Relaxed structures from a DFT study of Cl on S's site next to interstitial H in WS2 (P63/mmc); 2H polytype, at the measured lattice

They can include metastable forms, forms that only their symmetry keeps from distorting, and reference structures, such as a clean host or a free molecule. Many lattices were held, and may come from another functional. Learned potentials proposed many of the starting structures, and made any amorphous part.

A supercell with the defect (1 Cl, 1 H, 47 S and 24 W atoms), relaxed in r2SCAN:
73
Lattice="-9.459 5.4612 0 -9.459 -5.4612 0 3.153 0 12.323" pbc="T T T"
S -7.876 -4.557 1.496
S -12.61 -1.831 1.5
S -9.455 -1.824 1.495
S -6.298 -1.825 1.501
S -3.144 -1.823 1.508
S -14.178 0.903 1.501
S -11.032 0.91 1.499
S -7.877 0.908 1.501
S -4.719 0.904 1.504
S -1.572 0.906 1.504
S -9.458 3.637 1.502
S -6.295 3.634 1.5
W -9.451 -3.645 3.063
W -6.295 -3.647 3.06
W -14.18 -0.917 3.067
W -11.035 -0.912 3.057
W -7.874 -0.913 3.06
W -4.722 -0.916 3.069
W -1.569 -0.913 3.072
W -12.604 1.817 3.068
W -9.454 1.816 3.066
W -6.297 1.815 3.066
W -3.145 1.814 3.071
W -7.874 4.539 3.058
S -7.866 -4.568 4.61
S -12.604 -1.824 4.632
S -9.459 -1.808 4.608
S -6.303 -1.826 4.629
S -3.147 -1.824 4.636
S -14.181 0.906 4.63
S -11.03 0.905 4.63
S -7.876 0.907 4.628
S -4.724 0.905 4.635
S -1.565 0.91 4.636
S -9.45 3.636 4.632
S -6.299 3.635 4.63
Cl -8.96 -3.344 7.198
S -6.206 -3.624 7.675
S -14.186 -0.92 7.688
S -11.053 -0.916 7.664
S -4.718 -0.896 7.724
S -1.622 -0.908 7.745
S -7.825 -0.817 7.679
S -12.605 1.825 7.698
S -9.469 1.837 7.693
S -6.305 1.83 7.698
S -3.174 1.788 7.744
S -7.903 4.548 7.664
H -0.88 1.305 8.125
W -7.86 -4.52 9.156
W -9.432 -1.801 9.16
W -11.04 0.899 9.248
W -6.324 3.652 9.244
W -12.616 -1.833 9.257
W -6.304 -1.811 9.252
W -3.168 -1.849 9.301
W -14.174 0.903 9.256
W -7.887 0.939 9.262
W -4.767 0.927 9.302
W -9.479 3.656 9.26
W -1.747 0.817 9.401
S -9.471 -3.641 10.691
S -6.334 -3.658 10.787
S -14.201 -0.914 10.813
S -10.993 -0.94 10.78
S -7.917 -0.918 10.791
S -12.614 1.776 10.84
S -9.473 1.824 10.818
S -6.349 1.854 10.842
S -7.89 4.619 10.777
S -1.588 -1.01 10.909
S -4.76 -0.92 10.851
S -3.245 1.874 10.91

A supercell with the defect (1 Cl, 1 H, 47 S and 24 W atoms), relaxed in HSE06:
73
Lattice="-9.459 5.4612 0 -9.459 -5.4612 0 3.153 0 12.323" pbc="T T T"
S -7.876 -4.557 1.508
S -12.61 -1.83 1.511
S -9.455 -1.825 1.507
S -6.298 -1.824 1.511
S -3.144 -1.823 1.517
S -14.178 0.903 1.511
S -11.032 0.91 1.51
S -7.877 0.908 1.511
S -4.72 0.905 1.513
S -1.572 0.906 1.515
S -9.458 3.637 1.512
S -6.295 3.635 1.511
W -9.452 -3.645 3.062
W -6.296 -3.646 3.059
W -14.181 -0.916 3.065
W -11.034 -0.912 3.057
W -7.875 -0.913 3.059
W -4.722 -0.915 3.067
W -1.569 -0.913 3.07
W -12.605 1.817 3.066
W -9.454 1.816 3.064
W -6.297 1.815 3.064
W -3.145 1.815 3.069
W -7.875 4.54 3.058
S -7.867 -4.566 4.599
S -12.605 -1.824 4.618
S -9.458 -1.81 4.598
S -6.302 -1.826 4.615
S -3.147 -1.824 4.621
S -14.182 0.906 4.616
S -11.03 0.905 4.616
S -7.876 0.907 4.614
S -4.724 0.905 4.62
S -1.566 0.909 4.622
S -9.451 3.636 4.618
S -6.3 3.635 4.616
Cl -8.945 -3.335 7.226
S -6.2 -3.621 7.689
S -14.186 -0.919 7.702
S -11.056 -0.911 7.676
S -4.717 -0.895 7.742
S -7.82 -0.814 7.693
S -12.606 1.825 7.714
S -9.468 1.837 7.708
S -6.305 1.829 7.714
S -7.9 4.542 7.676
S -1.628 -0.912 7.76
S -3.181 1.784 7.758
H -0.902 1.291 8.103
W -7.855 -4.52 9.152
W -9.429 -1.797 9.156
W -6.323 3.652 9.246
W -3.168 -1.852 9.306
W -12.615 -1.833 9.257
W -6.303 -1.811 9.256
W -14.173 0.902 9.259
W -11.039 0.899 9.251
W -7.886 0.939 9.266
W -4.768 0.926 9.307
W -9.479 3.656 9.261
W -1.745 0.817 9.396
S -9.467 -3.639 10.673
S -6.335 -3.66 10.776
S -14.199 -0.916 10.804
S -10.99 -0.942 10.767
S -7.918 -0.918 10.78
S -4.76 -0.92 10.844
S -12.612 1.773 10.832
S -9.473 1.826 10.809
S -6.349 1.856 10.835
S -7.889 4.622 10.764
S -1.586 -1.011 10.898
S -3.245 1.875 10.898

A supercell with the defect (1 Cl, 1 H, 47 S and 24 W atoms), relaxed in PBEsol:
73
Lattice="-9.459 5.4612 0 -9.459 -5.4612 0 3.153 0 12.323" pbc="T T T"
S -7.876 -4.56 1.494
S -12.609 -1.834 1.497
S -9.455 -1.828 1.493
S -6.298 -1.828 1.496
S -3.144 -1.826 1.502
S -14.179 0.9 1.497
S -11.031 0.906 1.495
S -7.877 0.905 1.497
S -4.72 0.901 1.499
S -1.572 0.903 1.501
S -9.458 3.633 1.498
S -6.295 3.631 1.496
W -9.451 -3.648 3.061
W -6.295 -3.65 3.059
W -14.181 -0.92 3.064
W -11.034 -0.916 3.055
W -7.874 -0.916 3.058
W -4.722 -0.919 3.065
W -1.569 -0.917 3.068
W -12.604 1.813 3.064
W -9.453 1.813 3.062
W -6.297 1.812 3.062
W -3.145 1.811 3.068
W -7.874 4.537 3.057
S -7.867 -4.57 4.612
S -12.605 -1.827 4.63
S -9.458 -1.813 4.61
S -6.302 -1.829 4.627
S -3.147 -1.828 4.632
S -14.181 0.903 4.628
S -11.03 0.902 4.627
S -7.876 0.903 4.626
S -4.724 0.902 4.631
S -1.567 0.906 4.633
S -9.451 3.633 4.629
S -6.3 3.632 4.628
Cl -8.934 -3.326 7.201
S -6.203 -3.618 7.676
S -14.187 -0.917 7.691
S -11.058 -0.911 7.667
S -4.717 -0.892 7.73
S -1.626 -0.907 7.75
S -7.822 -0.811 7.681
S -12.606 1.829 7.704
S -9.469 1.839 7.698
S -6.305 1.83 7.703
S -3.178 1.787 7.748
S -7.904 4.545 7.667
H -0.881 1.307 8.085
W -7.864 -4.514 9.152
W -9.432 -1.803 9.157
W -6.324 3.655 9.248
W -12.618 -1.831 9.261
W -6.304 -1.807 9.257
W -3.169 -1.846 9.308
W -14.175 0.904 9.261
W -11.04 0.902 9.253
W -7.889 0.943 9.269
W -4.768 0.928 9.309
W -9.482 3.658 9.264
W -1.739 0.825 9.399
S -9.467 -3.636 10.695
S -6.338 -3.657 10.789
S -14.201 -0.913 10.819
S -10.99 -0.941 10.781
S -7.921 -0.918 10.793
S -12.614 1.777 10.847
S -9.476 1.827 10.826
S -6.35 1.859 10.85
S -7.891 4.627 10.778
S -1.588 -1.005 10.912
S -4.761 -0.917 10.859
S -3.243 1.877 10.913

A supercell with the defect (1 Cl, 1 H, 47 S and 24 W atoms), relaxed in RPBE:
73
Lattice="-9.459 5.4612 0 -9.459 -5.4612 0 3.153 0 12.323" pbc="T T T"
S -7.877 -4.56 1.478
S -12.612 -1.833 1.482
S -9.456 -1.826 1.477
S -6.298 -1.826 1.483
S -3.145 -1.824 1.49
S -14.178 0.901 1.483
S -11.033 0.909 1.481
S -7.878 0.907 1.484
S -4.72 0.903 1.486
S -1.574 0.903 1.487
S -9.46 3.634 1.484
S -6.295 3.632 1.483
W -9.452 -3.647 3.061
W -6.296 -3.649 3.059
W -14.181 -0.919 3.067
W -11.037 -0.914 3.055
W -7.875 -0.915 3.058
W -4.723 -0.918 3.069
W -1.57 -0.915 3.071
W -12.605 1.815 3.067
W -9.455 1.814 3.066
W -6.298 1.813 3.066
W -3.146 1.812 3.07
W -7.875 4.536 3.057
S -7.867 -4.571 4.623
S -12.605 -1.826 4.648
S -9.461 -1.808 4.621
S -6.304 -1.828 4.645
S -14.183 0.904 4.646
S -11.031 0.903 4.646
S -7.877 0.904 4.644
S -9.451 3.634 4.648
S -6.301 3.633 4.647
S -3.147 -1.826 4.653
S -4.724 0.903 4.651
S -1.567 0.908 4.652
Cl -8.947 -3.335 7.173
S -11.055 -0.915 7.65
S -6.206 -3.623 7.661
S -14.186 -0.919 7.671
S -4.717 -0.894 7.707
S -1.621 -0.904 7.73
S -7.825 -0.814 7.665
S -12.605 1.827 7.683
S -9.469 1.839 7.678
S -6.304 1.83 7.682
S -3.171 1.788 7.729
S -7.904 4.547 7.65
H -0.864 1.313 8.11
W -7.869 -4.516 9.157
W -9.434 -1.808 9.161
W -11.039 0.901 9.25
W -6.324 3.654 9.245
W -12.617 -1.832 9.259
W -6.304 -1.809 9.252
W -3.168 -1.846 9.302
W -14.174 0.903 9.257
W -7.888 0.941 9.264
W -4.765 0.927 9.303
W -9.48 3.656 9.262
W -1.734 0.825 9.402
S -9.467 -3.638 10.724
S -6.336 -3.658 10.803
S -14.201 -0.913 10.832
S -10.992 -0.941 10.797
S -7.918 -0.919 10.806
S -9.474 1.824 10.838
S -7.89 4.622 10.794
S -1.587 -1.006 10.926
S -4.76 -0.919 10.869
S -12.614 1.777 10.857
S -6.348 1.856 10.86
S -3.243 1.875 10.927
